Calculated properties

We ran HSE06 on r2SCAN geometries on an In atom (bonded to 6 O at 2.14 to 2.38 Å) in InGaZnO4 in the amorphous phase (undefected host, quenched structure no. 6) (remark: such values missed their lab check, which had only other elements; a learned potential made the glass) and found that its C_Q(¹¹⁵In) is -212 MHz. We ran r2SCAN+rVV10 on an N atom (in C9H22N3, which has no bond to the surface; bonded to H and 2 C) of reacted N,N'-diisopropyl-N'',N''-dimethylguanidine (turned into C9H22N3 (with H from the slab, with no bond to the surface)) on α-cristobalite SiO2(101) with 4.9 single silanols per nm² (coverage 0.61 per nm²) (remark: other products may be lower) and found that its nitrogen–hydrogen bond length is 1.01 Å, its shortest N–C bond length is 1.35 Å, its maximum bond distance r_max(N–C) is 1.47 Å and its height along the surface normal, measured from the adsorbate-free slab's topmost heavy atom is 2.1 Å. We ran rev-vdW-DF2 on Zn adatom layer on the (0001) face of ruthenium (supercell area of 1.02 nm²) (remark: lies above a mixture of thinner and denser layers in rev-vdW-DF2) and found that its work function at an adsorbate density of 9.8 nm⁻² is 4.46 eV, its average Bader charge per adsorbate at a coverage of 9.8 nm⁻² is 0.11 e, its work function at an adsorbate density of 11.8 nm⁻² is 4.62 eV, its average Bader charge per adsorbate at a coverage of 11.8 nm⁻² is 0.09 e, its work function at an adsorbate density of 13.8 nm⁻² is 4.68 eV and its average Bader charge per adsorbate at a coverage of 13.8 nm⁻² is 0.09 e. We ran r2SCAN ΔSCF on the In_Si-B_Si complex in diamond cubic Si (charge 0, atom: Si with 3 Si at 2.33 to 2.36 Å and 1 In at 2.54 Å, 2.5 Å from the defect) (remark: such values missed their lab check; the ground state's spin is unsure; one k-point can split like atoms by about 0.3 eV; the frozen core may make Si's shifts 10 to 20% too large) and found that its Si 2p XPS chemical shift relative to the defect-free host is -0.59 eV, its initial-state Si 2p binding-energy shift with respect to the pristine crystal is -0.49 eV and its screening contribution to the Si 2p binding-energy shift with respect to the pristine crystal is -0.10 eV. We ran PBEsol ΔSCF on r2SCAN geometries on the Ge_Si-C_Si complex in β-Si3N4 (charge -2, atom: N with 1 C at 1.48 Å, 1 Si at 1.72 Å and 1 Ge at 1.86 Å, 1.5 Å from the defect) (remark: such values missed their lab check) and found that its ΔE_B(N 1s) relative to the same site in the perfect lattice is -0.76 eV and its ΔE_B(N 1s) relative to the perfect-crystal N site average is -0.66 eV. When adsorbed SO2 on bare Mo(110) (associative (non-dissociative) adsorption at 0.89 nm⁻²) is calculated with r2SCAN+rVV10 (remark: this method missed its lab check; at best metastable, as a reacted form is lower in r2SCAN+rVV10), the adsorption energy (negative if bound) is -3.56 eV. We ran HSE06 on the point defect Si_Hf in baddeleyite-type HfO2 (charge -1, spin 1/2, about C1 symmetry, nucleus: O with 3 Hf at 2.07 to 2.15 Å, 2.66 Å from the atom with the most spin) and found that its ¹⁷O hyperfine coupling (A_xx + A_yy + A_zz)/3 is -26.8 MHz, its anisotropic part b of the ¹⁷O hyperfine interaction (A∥ = a_iso + 2b) is -3.98 MHz, its ¹⁷O nuclear quadrupole coupling e²Qq/h is 0.97 MHz, its nuclear quadrupole coupling asymmetry η is 0.23, its net unpaired spin inside the atomic Voronoi polyhedron is 0.040 electrons and its PAW-sphere s spin population of the atom is 0.003 electrons. We ran r2SCAN ΔSCF on r2SCAN+rVV10 geometries on an O atom (bonded to H and C, and to Al of the surface) of intact adsorbed EtOH on pristine AlN (10-10) facet (surface coverage 1.08 nm⁻²) (remark: not checked against measurements; at best metastable, as a reacted form is lower) and found that its core-level O 1s binding-energy shift (relative to O bonded to H and C in gaseous EtOH) is 0.89 eV, its initial-state part of the O 1s shift (relative to O bonded to H and C in gaseous EtOH) is 2.74 eV and its final-state (screening) part of the O 1s shift (relative to O bonded to H and C in gaseous EtOH) is -1.85 eV. When the point defect V_Ga in 3C-GaP (charge 0, spin 3/2, about Td symmetry, nucleus: Ga with 4 P at 2.36 to 2.37 Å, 5.98 Å from the atom with the most spin, mean of 12 alike) is calculated with PBEsol on HSE06 geometries (remark: the isotropic part lacks core polarization), the isotropic hf interaction constant a of ⁶⁹Ga is 2.66 MHz and the ⁶⁹Ga anisotropic hyperfine parameter b (A∥ = a + 2b) is 0.68 MHz.